First-principles data

wurtzite indium monoarsenide [P63mc] by PET-OMAD-S+D3(BJ) (machine-learned potential) → enthalpy of formation -0.1 eV/atom; vs measured: InAs (F-43m): formation enthalpy = -58.6 kJ/mol (298 K)